| Compound | Symmetry | Theory | Result |
|---|---|---|---|
| CaZrSb | P4/nmm | r2SCAN+rVV10 | nearest neighbours (Zr–Sb) 3.06 Å; nearest neighbours (Ca–Sb) 3.18 Å |
| URb2I2Br4 | C2/m | r2SCAN+U | nearest neighbours (U–Br) 2.77 Å; nearest neighbours (U–I) 3.05 Å; nearest neighbours (Rb–Br) 3.61 Å |
| C$_{18}$H$_{30}$CoN$_{8}$O$_{10}$ | P$\bar{1}$ | r2SCAN+rVV10 | nearest neighbours (O–H) 0.98 Å; nearest neighbours (N–H) 1.01 Å; nearest neighbours (C–H) 1.08 Å; nearest neighbours (C–O) 1.26 Å; nearest neighbours (C–N) 1.28 Å; nearest neighbours (C–C) 1.39 Å |
| K$_{6}$H$_{2}$ClF$_{3}$ | C2/m | r2SCAN | nearest neighbours (K–F) 2.63 Å; nearest neighbours (K–H) 2.81 Å; nearest neighbours (K–Cl) 2.98 Å |
| YRh$_{4}$In$_{3}$ | R$\bar{3}$m | r2SCAN | nearest neighbours (Rh–In) 2.70 Å; nearest neighbours (Y–Rh) 2.86 Å |
| Mg$_{2}$Ni$_{4}$C | I4$_{1}$/amd | r2SCAN | nearest neighbours (Ni–C) 1.87 Å; nearest neighbours (Mg–Ni) 2.58 Å |
| YCo$_{2}$Zn$_{5}$ | Immm | r2SCAN | nearest neighbours (Co–Zn) 2.41 Å; nearest neighbours (Y–Co) 2.94 Å |
| MoFeNi | C2/m | r2SCAN | nearest neighbours (Mo–Fe) 2.54 Å; nearest neighbours (Mo–Ni) 2.56 Å |
| Mo$_{2}$Co$_{3}$Si Laves phase | - | r2SCAN | nearest neighbours (Co–Co) 2.30 Å; nearest neighbours (Co–Si) 2.32 Å; nearest neighbours (Mo–Co) 2.68 Å |
| NaBaSb | P$\bar{6}$2m | r2SCAN+rVV10 | nearest neighbours (Na–Sb) 3.24 Å; nearest neighbours (Ba–Sb) 3.55 Å |
| CsNaThTe$_{3}$ | P2$_{1}$/m | r2SCAN+rVV10 | nearest neighbours (Na–Te) 3.01 Å; nearest neighbours (Th–Te) 3.06 Å; nearest neighbours (Cs–Te) 3.83 Å |
| AgAl$_{5}$Se$_{8}$ | C2 | r2SCAN | nearest neighbours (Al–Se) 2.34 Å; nearest neighbours (Ag–Se) 2.60 Å |
| CaRhZn$_{4}$ | F$\bar{4}$3m | r2SCAN | nearest neighbours (Zn–Zn) 2.52 Å; nearest neighbours (Rh–Zn) 2.98 Å; nearest neighbours (Ca–Zn) 2.99 Å |
| CsRbGeOS2 | C2/m | r2SCAN+rVV10 | nearest neighbours (Ge–O) 1.84 Å; nearest neighbours (Ge–S) 2.15 Å; nearest neighbours (Rb–S) 3.24 Å; nearest neighbours (Cs–O) 3.25 Å |
| K$_{3}$PrEr$_{2}$Se$_{6}$ | C2/m | r2SCAN+rVV10 | nearest neighbours (Er–Se) 2.86 Å; nearest neighbours (Pr–Se) 2.97 Å; nearest neighbours (K–Se) 3.21 Å |
| K2GeTeS2 | C2/m | r2SCAN+rVV10 | nearest neighbours (Ge–S) 2.16 Å; nearest neighbours (Ge–Te) 2.52 Å; nearest neighbours (K–S) 3.09 Å |